{"compound": "Ac2 La1 P3", "space_group": "#71", "method": "r2SCAN+rVV10", "theoretical smallest valence-to-conduction band separation at the same k-point [eV]": 0.37, "theoretical E_gap with SO coupling [eV]": 0.18}
{"compound": "Ba5 N6 Zr2", "space_group": "#2", "method": "HSE06 hybrid DFT", "theoretical smallest valence-to-conduction band separation at the same k-point [eV]": 2.45, "theoretical E_gap with SO coupling [eV]": 2.38}
{"compound": "C8H16HgMnN12S8", "space_group": "#82", "method": "HSE06 hybrid DFT", "theoretical smallest valence-to-conduction band separation at the same k-point [eV]": 3.94, "theoretical E_gap with SO coupling [eV]": 3.88}
{"compound": "B12 Cs2 I12", "space_group": "#148", "method": "HSE06 hybrid DFT", "theoretical smallest valence-to-conduction band separation at the same k-point [eV]": 2.85, "theoretical E_gap with SO coupling [eV]": 2.51, "theoretical smallest same-k valence-to-conduction gap with SOC [eV]": 2.66}
{"compound": "B7 Li5 O14 Rb2", "space_group": "#40", "method": "r2SCAN meta-GGA", "theoretical smallest valence-to-conduction band separation at the same k-point [eV]": 5.23}
{"compound": "Cs3SrMn2Br9", "space_group": "P-3m1", "method": "HSE06 hybrid DFT", "theoretical smallest valence-to-conduction band separation at the same k-point [eV]": 4.93}
{"compound": "Ca2AgHgF8", "space_group": "P-1", "method": "HSE06 hybrid DFT", "theoretical smallest valence-to-conduction band separation at the same k-point [eV]": 3.09, "theoretical E_gap with SO coupling [eV]": 3.03}
{"compound": "Mn1 S1 Te1", "space_group": "#216", "method": "HSE06 hybrid DFT", "theoretical smallest valence-to-conduction band separation at the same k-point [eV]": 0.71}
{"compound": "LaGaO3", "space_group": "I4/mcm", "experimental value": "LaGaO3 (orthorhombic perovskite, Pnma): band gap = 4.4 eV", "method": "HSE06 hybrid DFT", "theoretical smallest valence-to-conduction band separation at the same k-point [eV]": 5.05, "theoretical E_gap with SO coupling [eV]": 4.87}
{"compound": "Sr3Ga3Ge2NbO14", "space_group": "P321", "method": "HSE06 hybrid DFT", "theoretical smallest valence-to-conduction band separation at the same k-point [eV]": 5.23, "theoretical E_gap with SO coupling [eV]": 5.15}
{"compound": "Cs1 Fe1 Mo2 O8", "space_group": "#164", "method": "HSE06 hybrid DFT", "theoretical smallest valence-to-conduction band separation at the same k-point [eV]": 3.90}
{"compound": "K1 Sm1 Te2", "space_group": "#166", "method": "HSE06 hybrid DFT", "remark": "4f levels left out", "theoretical smallest valence-to-conduction band separation at the same k-point [eV]": 2.77, "theoretical E_gap with SO coupling [eV]": 1.56, "theoretical smallest same-k valence-to-conduction gap with SOC [eV]": 2.54}
{"compound": "Pr2H2SeS", "space_group": "P-3m1", "method": "HSE06 hybrid DFT", "remark": "4f levels left out", "theoretical smallest valence-to-conduction band separation at the same k-point [eV]": 2.78}
{"compound": "C20H26N10O14", "space_group": "P-1", "method": "HSE06 hybrid DFT", "theoretical smallest valence-to-conduction band separation at the same k-point [eV]": 2.94, "theoretical E_gap with SO coupling [eV]": 2.94}
{"compound": "Ba1 H6 K4", "space_group": "#63", "method": "HSE06 hybrid DFT", "theoretical smallest valence-to-conduction band separation at the same k-point [eV]": 3.90, "theoretical E_gap with SO coupling [eV]": 3.86}
{"compound": "Cu1 O9 P3", "space_group": "#19", "method": "HSE06 hybrid DFT", "theoretical smallest valence-to-conduction band separation at the same k-point [eV]": 2.31}